DFT results

Sc3N2 (P-3m1); r2SCAN; mean Bader basin volume V_Bader of Sc 11.6 Å³; mean Bader basin volume V_Bader of N 14.7 Å³
VPd3Cu2 (P4/mmm); r2SCAN; mean Bader basin volume V_Bader of V 10.5 Å³; mean Bader basin volume V_Bader of Pd 16.4 Å³; mean Bader basin volume V_Bader of Cu 11.2 Å³
ZrZnIn (Amm2); r2SCAN; mean Bader basin volume V_Bader of Zr 17.0 Å³; mean Bader basin volume V_Bader of Zn 18.6 Å³; mean Bader basin volume V_Bader of In 23.5 Å³
NbW5Mo4 (P4/mmm); r2SCAN; mean Bader basin volume V_Bader of Nb 13.9 Å³; mean Bader basin volume V_Bader of W 17.1 Å³; mean Bader basin volume V_Bader of Mo 15.1 Å³
NiP2O7 (P21); r²SCAN+U; mean Bader basin volume V_Bader of Ni 6.6 Å³; mean Bader basin volume V_Bader of P 2.8 Å³; mean Bader basin volume V_Bader of O 14.3 Å³
ScMn6Al6 (Imm2); r2SCAN; mean Bader basin volume V_Bader of Sc 11.9 Å³; mean Bader basin volume V_Bader of Mn 16.7 Å³; mean Bader basin volume V_Bader of Al 14.0 Å³
ScZrMnNi3 (R3m); r2SCAN; mean Bader basin volume V_Bader of Sc 10.8 Å³; mean Bader basin volume V_Bader of Zr 14.8 Å³; mean Bader basin volume V_Bader of Mn 13.8 Å³; mean Bader basin volume V_Bader of Ni 15.4 Å³
SrZnOTe (P2_12_12_1); r2SCAN; mean Bader basin volume V_Bader of Sr 19.3 Å³; mean Bader basin volume V_Bader of Zn 13.6 Å³; mean Bader basin volume V_Bader of O 15.9 Å³; mean Bader basin volume V_Bader of Te 43.6 Å³
BaSrBiInO6 (P4_2/nnm); r2SCAN; mean Bader basin volume V_Bader of Ba 22.4 Å³; mean Bader basin volume V_Bader of Sr 17.0 Å³; mean Bader basin volume V_Bader of Bi 12.1 Å³; mean Bader basin volume V_Bader of In 11.2 Å³; mean Bader basin volume V_Bader of O 14.1 Å³
Zr6VZn5 (Cmmm); r2SCAN; mean Bader basin volume V_Bader of Zr 17.2 Å³; mean Bader basin volume V_Bader of V 18.9 Å³; mean Bader basin volume V_Bader of Zn 20.2 Å³
La4Rh2Ag5 (P2/m); r2SCAN; mean Bader basin volume V_Bader of La 22.9 Å³; mean Bader basin volume V_Bader of Rh 22.9 Å³; mean Bader basin volume V_Bader of Ag 26.5 Å³
TiRhGa5 (P4/mmm); r2SCAN; mean Bader basin volume V_Bader of Ti 11.3 Å³; mean Bader basin volume V_Bader of Rh 18.8 Å³; mean Bader basin volume V_Bader of Ga 16.3 Å³
Cu5Au4Zn (C2/m); r2SCAN; mean Bader basin volume V_Bader of Cu 11.5 Å³; mean Bader basin volume V_Bader of Au 18.3 Å³; mean Bader basin volume V_Bader of Zn 11.3 Å³
Ag4Au3Sn2 (C2/m); r2SCAN; mean Bader basin volume V_Bader of Ag 17.1 Å³; mean Bader basin volume V_Bader of Au 20.8 Å³; mean Bader basin volume V_Bader of Sn 18.8 Å³
Sm2NBr2Cl (C2/m); r²SCAN+rVV10; mean Bader basin volume V_Bader of Sm 17.5 Å³; mean Bader basin volume V_Bader of N 17.7 Å³; mean Bader basin volume V_Bader of Br 34.6 Å³; mean Bader basin volume V_Bader of Cl 26.8 Å³
KAgMn2Br6 (C2/c); r²SCAN+U+rVV10; mean Bader basin volume V_Bader of K 21.0 Å³; mean Bader basin volume V_Bader of Ag 24.4 Å³; mean Bader basin volume V_Bader of Mn 15.3 Å³; mean Bader basin volume V_Bader of Br 39.7 Å³
Zr4Mo3 (P6/mmm); r2SCAN; mean Bader basin volume V_Bader of Zr 18.0 Å³; mean Bader basin volume V_Bader of Mo 21.7 Å³
La5MgCu4 (P4/mmm); r2SCAN; mean Bader basin volume V_Bader of La 25.7 Å³; mean Bader basin volume V_Bader of Mg 29.2 Å³; mean Bader basin volume V_Bader of Cu 24.9 Å³
Y4SiS3 (I4/mmm); r2SCAN; mean Bader basin volume V_Bader of Y 15.5 Å³; mean Bader basin volume V_Bader of Si 32.6 Å³; mean Bader basin volume V_Bader of S 27.7 Å³
Zr3Zn2O (P4_132); r2SCAN; mean Bader basin volume V_Bader of Zr 16.2 Å³; mean Bader basin volume V_Bader of Zn 18.9 Å³; mean Bader basin volume V_Bader of O 10.4 Å³
cubic antiperovskite K3OBr; r²SCAN+rVV10; mean Bader basin volume V_Bader of K 22.3 Å³; mean Bader basin volume V_Bader of O 20.8 Å³; mean Bader basin volume V_Bader of Br 49.0 Å³
C16H30CrO4P2 (P-1); r²SCAN+rVV10; mean Bader basin volume V_Bader of Cr 8.4 Å³; mean Bader basin volume V_Bader of H 6.6 Å³; mean Bader basin volume V_Bader of C 10.0 Å³; mean Bader basin volume V_Bader of P 10.5 Å³; mean Bader basin volume V_Bader of O 19.8 Å³
La2Pd2Al3 (C2/m); r2SCAN; mean Bader basin volume V_Bader of La 24.2 Å³; mean Bader basin volume V_Bader of Pd 28.7 Å³; mean Bader basin volume V_Bader of Al 15.1 Å³
Mg4P6N12Se (I-43m); r2SCAN; mean Bader basin volume V_Bader of Mg 5.6 Å³; mean Bader basin volume V_Bader of P 3.4 Å³; mean Bader basin volume V_Bader of N 16.8 Å³; mean Bader basin volume V_Bader of Se 45.1 Å³